crystal & case & functional & remark & result \\
\hline
Ir vacancy defect on the MnP-type IrSi(010) surface terminated by both Ir and Si atoms & without surface reconstruction & DFT (r2SCAN) & this method missed its lab check on pure metals' adatoms; the perfect crystal would probably distort at 0 K; a lower path may exist; this ideal face wouldn't be stable in equilibrium; the crystal distorts easily, so it may depend on the cell; may not be converged with the cell's size & activation energy of diffusion, formation plus migration (along [100], stoichiometric crystal at 300 °C) 1.87 eV; activation energy of diffusion, formation plus migration (across [100], stoichiometric crystal at 300 °C) 3.30 eV \\
Si vacancy on Ni/Si-terminated fluorite NiSi2(331) & unreconstructed surface, lowest-energy termination & RPBE & the same calculation in r2SCAN missed its lab check on pure metals' adatoms; which defect holds an off-stoichiometry is unsure; this ideal face wouldn't be stable in equilibrium & activation energy of diffusion, formation plus migration (along [-110], stoichiometric crystal at 300 °C) 1.67 eV; activation energy of diffusion, formation plus migration (across [-110], stoichiometric crystal at 300 °C) 2.31 eV \\